* reduced-density amorphous InGaZnO4 (ρ = 5.24 g cm⁻³), O atom (neighbours Ga at 1.93 Å (which has 4 O), Zn at 1.97 Å (4 O), Zn at 2.01 Å (4 O), In at 2.33 Å (4 O); 3.27 Å from the defect) at an O vacancy holding one H (charge 0; as H on metal; the missing O was bonded to 1 In, 1 Ga and 1 Zn; nearest metals Ga at 1.9 Å, Zn at 2.3 Å, In at 2.3 Å, Zn at 2.7 Å and In at 3.2 Å): LAK on r2SCAN geometries (remark: not checked against measurements; a learned potential made the glass; it may ionize in a larger cell; this form is never the stable one in HSE06) one-third of the trace of the ¹⁷O hyperfine tensor -118 MHz, principal ¹⁷O hyperfine coupling constant of smallest magnitude -106 MHz, principal ¹⁷O hyperfine coupling constant of intermediate magnitude -107 MHz, largest-magnitude ¹⁷O A-tensor principal component -141 MHz